- NaTl6In7S14 [#148], temperature: 300: r²SCAN c-axis κ_lat at 300 K from first-principles Boltzmann transport (r²SCAN) 0.69 W/(m·K)
- HfTiGeO6 [P21/c], temperature: 300: r²SCAN c-axis κ_lat at 300 K from first-principles Boltzmann transport (r²SCAN) 3.37 W/(m·K)
- ZnGa2GeN4 [#121], temperature: 300: r²SCAN+rVV10 c-axis κ_lat at 300 K from first-principles Boltzmann transport (r²SCAN) 95.75 W/(m·K), increase in lattice thermal conductivity on isotopic purification at 300 K (dispersion-corrected r2SCAN) 11.2 %
- Lu2O3 [R-3c], temperature: 300: r²SCAN c-axis κ_lat at 300 K from first-principles Boltzmann transport (r²SCAN) 15.25 W/(m·K); vs experiment: Lu2O3 (Ia-3): thermal conductivity = 12.2 W/(m K) (undoped)
- InGa2AlSb4 [#121], temperature: 300: r²SCAN+rVV10 c-axis κ_lat at 300 K from first-principles Boltzmann transport (r²SCAN) 15.58 W/(m·K)
- Ti4O5N2 [#2], temperature: 300: r²SCAN c-axis κ_lat at 300 K from first-principles Boltzmann transport (r²SCAN) 3.13 W/(m·K)
- BeWN2 [R3m], temperature: 300: r²SCAN c-axis κ_lat at 300 K from first-principles Boltzmann transport (r²SCAN) 39.84 W/(m·K)
- cristobalite-type boron phosphate [#82], temperature: 300: r²SCAN+rVV10 c-axis κ_lat at 300 K from first-principles Boltzmann transport (r²SCAN) 53.42 W/(m·K)
- CuIn4Se6 [#1], temperature: 300: r²SCAN c-axis κ_lat at 300 K from first-principles Boltzmann transport (r²SCAN) 0.76 W/(m·K)
- K5Na2LiSi8 [#4], temperature: 300: r²SCAN c-axis κ_lat at 300 K from first-principles Boltzmann transport (r²SCAN) 0.49 W/(m·K)
- Tl3GeTe3 [#148], temperature: 300: r²SCAN+rVV10 c-axis κ_lat at 300 K from first-principles Boltzmann transport (r²SCAN) 0.27 W/(m·K)
- BaSrBiI [R3m], temperature: 300: r²SCAN+rVV10 c-axis κ_lat at 300 K from first-principles Boltzmann transport (r²SCAN) 0.78 W/(m·K)